Simulation summary

r2SCAN predicts that Co4Fe4Pd3PtNi4 [C2/m] has a magnetic moment per atom of 1.5 μ_B/atom.
r2SCAN gives Fe7Ni2 [P-3m1] a magnetic moment per atom of 2.4 μ_B/atom.
LDA predicts that FeCo2 (11-20) [P-3m1] (d_slab = 7.9 Å) has a magnetic moment per atom of 2.0 μ_B/atom.
MS0 gives a (0001) surface slab of Pt2Cu (~13 Å thick, outermost Pt replaced by Ni) (remark: doubtful) a magnetic moment per atom of 0.3 μ_B/atom.
r²SCAN+SOC predicts that Nb2Co2In (100) [P4/mbm] (d_slab = 3.5 Å) has a magnetic moment per atom of 0.7 μ_B/atom.
LDA predicts that FeSb2O6 (100) [P4_2/mnm] (d_slab = 7.0 Å) has a magnetic moment per atom of 0.5 μ_B/atom.
vdW-DF-C09 predicts that LiFe3C [Pm-3m] has a magnetic moment per atom of 1.0 μ_B/atom.
r2SCAN gives a (110) surface slab of HfZrAg2 (~7 Å thick, outermost Zr replaced by Ti) a magnetic moment per atom of 0.3 μ_B/atom.
r2SCAN predicts that MnAg7AuCu2 [Cm] has a magnetic moment per atom of 0.4 μ_B/atom.
HSE06 gives Fe3Pd5 (110) [P4/mmm] (d_slab = 9.6 Å) a magnetic moment per atom of 1.5 μ_B/atom.
r2SCAN predicts that Ti4RuCoCu2 (110) [P4mm] (d_slab = 6.5 Å) (remark: doubtful) has a magnetic moment per atom of 0.1 μ_B/atom.
LDA predicts that a (110) surface slab of MnCo2Al (thickness ≈ 10 Å) has a magnetic moment per atom of 1.0 μ_B/atom.